First-principles data

Compound; Space group; System; Method; Remark; Result
alpha-quartz GeO2; #152; F_O–F_O complex, charge -1, spin 1/2, about C1 symmetry, nucleus: Ge with 3 O at 1.81 to 1.82 Å and 1 Ge at 2.67 Å, 2.67 Å from the atom with the most spin; HSE06; "this charge is never the stable one; the isotropic part lacks core polarization"; "⁷³Ge A-tensor principal component with the smallest absolute value -626 MHz; ⁷³Ge principal hyperfine coupling constant of intermediate magnitude -627 MHz; largest-magnitude principal value of the ⁷³Ge hyperfine tensor -653 MHz"
SiH3(NMe2) adsorbed on AlN(0001), with OH on three in four of the top Al atoms and H2O on the rest; -; coverage 1.00 per nm², intact; ωB97M-V//r²SCAN+rVV10; "not checked against measurements; the slab has an unscreened polarization field; the surface is metastable, as it has a lower form; at best metastable, as a reacted form is lower in r2SCAN+rVV10"; E_slab+ads − E_slab − E_ads,free -0.56 eV
alpha-Al2O3; R-3c; C on Al's site next to Si on Al's site, charge +1, spin 1/2, about C3 symmetry, nucleus: Al with 6 O at 1.80 to 2.14 Å, 3.12 Å from the atom with the most spin, mean of 3 alike; HSE06; the isotropic part lacks core polarization; "²⁷Al principal hyperfine constant A_ii (smallest in magnitude) 14.1 MHz; intermediate-magnitude principal component of A(²⁷Al) 14.3 MHz; largest-magnitude principal value of the ²⁷Al hyperfine tensor 18.7 MHz"
the gas-phase silylation HfI4 + Si2Cl6 → Hf(SiCl3)I3 + SiCl3I; -; -; ωB97X-D3(BJ); an atom bridges the metal and another atom in the product; "d(Hf–Si) of the new bond in the first product 2.63 angstrom; Mayer bond order of the new Hf-Si bond in the first product 0.79; first product's Hirshfeld charge on hafnium 0.35 e"
AlCl3 on Al-terminated Al3Ta(110) with 8.6 preadsorbed CH3O per nm²; -; 1.4 nm² cell; rev-vdW-DF2; "this method missed its lab check on clean surfaces; the surface itself rearranges; the layer rearranges into a lower form than its reference; it may split as it lands; it binds differently on the clean surface"; adsorption energy relative to that on the clean surface (positive = destabilized) 1.79 eV
rock-salt GaN co-doped with 4.17 at.% Li and 8.33 at.% Ti (cation basis); -; stress-free, one quasi-random Ga42Ti4Li2N48 cell; HSE06 on r²SCAN+rVV10 geometries; the same calculation in r2SCAN+rVV10 missed its lab check; ΔE relative to wurtzite 757.0 meV per formula unit
[ReO3(C2H4NO2)(H2O)] in water; -; "distorted octahedral, singlet, ligand bound by 1 amine N and 1 carboxyl O; ligand, in any protonation state: glycinate"; B3LYP-D4/C-PCM with no outer waters; -; "r(Re–O_carboxyl) 2.069 angstrom; Re–N(amine) distance 2.271 angstrom; minimum Re–oxo bond distance 1.712 angstrom; longest Re–O_oxo bond length 1.725 angstrom; distance between rhenium and the coordinated water oxygen 2.329 angstrom"
WC-type TaN; -; vacancy-assisted diffusion of substitutional zirconium on tantalum sites, path: the lowest for long-range travel; r2SCAN; "a rival form or path lies close; not checked against measurements"; "minimum eigenvalue of ΔP_ij = P_ij(saddle) − ⟨P_ij(ground state)⟩, averaged over orientations, P being the elastic dipole tensor (positive for expansion) -0.9 eV; middle principal value of the elastic dipole difference between the transition state and the orientational average of the ground state, positive for expansion 1.3 eV; highest principal value of the activation elastic dipole tensor (saddle point minus orientation-averaged ground state, positive for expansion) 19.0 eV"
Ru; P63/mmc; N-O pair (interstitial N and interstitial O), 96-site supercell, 4.14 Å apart, sharing no host neighbours, N beside 6 Ru, O beside 4 Ru; RPBE on rescaled r²SCAN geometries; not checked against measurements; E_b (positive if bound) 0.020 eV
MeOH adsorbed on bare Si(111), with adatoms and rest atoms (2×2); -; coverage 0.65 per nm², intact; HSE06-D3//r²SCAN+rVV10; the same calculation in r2SCAN+rVV10 missed its lab check; E_slab+ads − E_slab − E_ads,free -0.62 eV
amorphous 2:3:1 indium-gallium-zinc oxide; -; "O atom (bonded to 3 Ga and 1 Zn; to 2 Ga and 1 Zn without the defect; 3.14 Å from the defect) at an O vacancy holding one H (charge -1; as H on metal; the missing O was bonded to 1 In, 2 Ga and 1 Zn; nearest metals Zn at 1.6 Å, Ga at 2.0 Å, Ga at 2.1 Å, In at 2.5 Å and Ga at 2.9 Å)"; LAK on r²SCAN geometries; "such values missed their lab check; a learned potential made the glass; it may ionize in a larger cell; metals trap two of the electrons, and in HSE06 such forms are almost never as stable as charge +1"; C_Q (e²qQ/h) of ¹⁷O -2.43 MHz
Ga vacancy near the interface of SiO2 on the polar faces of GaN; -; 0.6 Å into the GaN from interface 1, the Ga face, (0001), of GaN against SiO2, at a site bonded to 3 N + 1 O; TASK; "one site in one model; a nearby site is lower; a lower state of another sort isn't counted; includes a wider rearrangement of the stack; the same calculation in HSE06 missed its lab check"; U_eff (q = -2) 0.89 eV